Calculated properties

Al(CH3)2I* → Al(CH3)2* + I* over the clean Al-terminated D023-ZrAl3(110) surface; harmonic transition-state theory on rev-vdW-DF2 (remark: this method missed its lab check on barriers); log10 of the forward rate constant in s⁻¹ (200 °C): 11.9; log10 of the forward rate constant in s⁻¹ (300 °C): 12.0; log10 of the forward rate constant in s⁻¹ (400 °C): 12.1; log10 of the backward rate constant in s⁻¹ (300 °C, per site at unit coverages): 9.4; log10 of the reaction probability per collision from the gas (300 °C): 0.0
amorphous In-Ga oxide (In:Ga = 1:1), Ga atom (bonded to 4 O; 2.84 Å from the defect) at an O vacancy (charge +2; the missing O was bonded to 1 In and 2 Ga; nearest metals Ga at 2.2 Å, Ga at 2.3 Å, In at 2.5 Å, Ga at 2.8 Å and Ga at 3.6 Å); r²SCAN (remark: not checked against measurements; a learned potential made the glass; without the cell's charged background, about 0.2 eV higher per unit of positive charge; with the core hole its sign may differ); initial-state Ga 1s binding-energy shift (relative to its element's mean in the defect-free film): 0.51 eV; initial-state Ga 1s binding-energy shift (relative to the same atom without the defect): 0.24 eV
4H-SiC (space group P63mc), Mg on Si's site next to Ti on Si's site, on the hexagonal site of Si and the quasi-cubic site of Si, net spin 3 μB at charge +1 and 2 μB at charge 0; HISS + one-dimensional multiphonon theory with HSE06 coupling (remark: the spin is unsure; the pair isn't bound at some charges; such values missed their lab check badly, and real capture can be far faster); direct multiphonon capture cross-section at 300 K (hole capture at charge 0): 3.6e-16 cm²
O2* → 2 O* on Cp-precovered Ir(111) (1.9 Cp/nm²), 1.61 nm² of surface per periodic cell; harmonic transition-state theory on optB88-vdW//rev-vdW-DF2 (remark: the same calculation in rev-vdW-DF2 missed its lab check on clean surfaces' barriers; the layer has a lower arrangement that the search missed; any barrier to entering the layer is left out); log10 of the reaction probability per collision from the gas (300 °C, if the layer doesn't block it): 0.0
CH3OH* → CH3O* + H* on Mo(321) precovered with 6.3 I/nm², 1.11 nm² of surface per periodic cell; harmonic transition-state theory on r2SCAN+rVV10//rev-vdW-DF2 (remark: the same calculation in rev-vdW-DF2 missed its lab check on clean surfaces' barriers; the layer rearranges into a higher form than its reference, and a lower one may exist; any barrier to entering the layer is left out); log10 of the reaction probability per collision from the gas (300 °C, if the layer doesn't block it): -0.2
a-InZnO (In:Zn = 1:3), Zn atom (bonded to 4 O; 3.15 Å from the defect) at two interstitial H from a split H2 (charge 0; as one H on metal and a hydroxyl; the metals nearest to either H are Zn at 1.6 Å, Zn at 1.7 Å, Zn at 2.5 Å, Zn at 2.5 Å and In at 2.7 Å); LAK on r2SCAN geometries (remark: such values missed their lab check; a learned potential made the glass; includes a lasting rearrangement of the glass); quadrupole coupling C_Q of ⁶⁷Zn: -12.6 MHz
oxygen vacancy near the Si4O5N2/Si(001) interface, site in the amorphous Si4O5N2 film, 4.7 Å off interface 1, CN = 2 (Si); r²SCAN (remark: one site in one model; the defect moves or rebonds away from this site; its rebonding leaves an atom further out short of a bond; the same calculation in HSE06 missed its lab check); transition level above valence band of Si (+1/0): 0.10 eV
fluorite CaF2, Na(Ca) defect, spin-polarized, total moment 2 μB at charge state +1 and 1 μB at charge state 0; HSE (remark: the carrier changes its orbital on the way; from an extrapolated curve; such barriers missed their lab check, and real ones can be far lower); classical capture barrier from the configuration-coordinate curves (hole capture at charge 0): 0.40 eV; Marcus capture barrier (hole capture at charge 0): 0.42 eV
hexagonal WC (space group P-6m2), dissolved Os, chemical potentials bounded by the elemental phases or spontaneous vacancy formation, competing compounds not considered; optB86b-vdW on r2SCAN geometries (remark: the same calculation in r2SCAN missed its lab check); equilibrium activation energy of diffusion by W vacancies, from its most stable site (W-rich): 10.41 eV; equilibrium activation energy of diffusion by W vacancies, from its most stable site (C-rich): 9.92 eV
β-Si3N4(0001) with 6.0 NH2 and 6.0 NH per nm², etch step (*N)2(*NH)Si(OH) + H2O(g) + H2O(g) → (*N)(*NH)Si(OH)2 + *NH + H2O(g) (H2O breaking the Si-N back bond (to *N), with a second H2O as the proton's relay), 1.50 nm² cell; transition-state theory on HSE06-D3(BJ)//r2SCAN+rVV10 with a ωB97M-V cluster correction (remark: r2SCAN+rVV10 missed its lab check on barriers; a lower path may exist); log10 of the rate constant of crossing the barrier in s⁻¹ (from the adsorbed state, 25 °C): -24.4; log10 of the rate constant of crossing the barrier in s⁻¹ (from the adsorbed state, 250 °C): -9.0; log10 of the rate constant of crossing the barrier in s⁻¹ (from the adsorbed state, 600 °C): -0.8
tetragonal rutile SnO2, Sc(Sn) defect, spin-polarized, total moment 2 μB at charge state +1 and 1 μB at charge state 0; r²SCAN (remark: a lower electronic state was found; one charge would lose its carrier to a band; depends on the cell's size; this method missed its lab check); transition level above valence band (+1/0): -0.33 eV; transition level below conduction band (+1/0): 2.11 eV
amorphous HfO2 with 6.7 OH per nm², Cl atom (in Cl4Ta; bonded to Ta, and to Hf of the surface) of the adsorbed product of the step O-H* + TaCl5 → O-TaCl4* + HCl, coverage 0.84 per nm²; HSE06 ΔSCF on r2SCAN+rVV10 geometries (remark: its lab check passed, but had no case like this; one small patch, and a learned potential made the glass; the product may have lower forms); core-level Cl 2p3/2 binding energy (from the vacuum level of the adsorbate-free surface, calibrated to one measured line): 203.40 eV